r2SCAN predicts that MgAl2O4 spinel (space group Fd-3m) has a net magnetic moment μ of 0.00 Bohr magnetons per atom.
When ScVO4 (I41/amd) is measured, the density is 3600 kg/m³. r2SCAN+rVV10 gives ScVO₄ (space group Pnma, No. 62) a density ρ of 3.41 g cm⁻³ and an E_coh per atom of 6.55 eV/atom.
r2SCAN predicts that the (10-12) surface of Li3Ga2N3 (space group P3m1) has a specific surface energy of 1.44 J/m².
r2SCAN predicts that Y₂AgGaO₅ (space group P31m, No. 157) has a calculated E_g of 2.89 eV.
HSE06 gives SrB₂Se₄ (space group P2₁/c, No. 14) a calculated smallest direct band-gap energy E_g,dir of 3.10 eV and a bandgap calculated with spin–orbit coupling (SOC) of 3.08 eV.
RPA, on RPBE's structures predicts that the (110) surface of Y3FeO6 (space group Cmc21) (sites: 1) has a ΔE_H* (RPA) of 0.23 eV.
r2SCAN+rVV10 gives In₂Ge₂TeSe (space group R3m, No. 160) a density ρ of 5.51 g cm⁻³, an energy relative to competing phases of 29 meV/atom and an E_coh per atom of 3.43 eV/atom.
HSE06 with spin-orbit coupling predicts that stannite Ag₂ZnGeSe₄ has a ΔE_g (smallest vertical gap minus band gap, HSE06 with SOC) of 0.00 eV and a decrease in the HSE06 bandgap on including SOC of 0.10 eV.
r2SCAN gives Be2Zn3Al5As5Te5 (space group P2221) a formation energy from the elements of -0.55 eV/atom.
r2SCAN+rVV10 predicts that RaNbO₃ (space group Amm2, No. 38) (no spin) has a V/N of 14.4 Å³ per atom.
an estimate of Ce³⁺'s light (r2SCAN+U ΔSCF and a learned potential's force constants, scaled to measurement) predicts that Ba2Ca2MgSi2N6 (space group C2/c) has an est. Ce(III) 5d-to-4f transition energy in emission of 1.35 eV.
r2SCAN gives LuHf₂Os₆(011̄8) (space group R3̄m, No. 166) a specific surface energy of 2.70 J/m².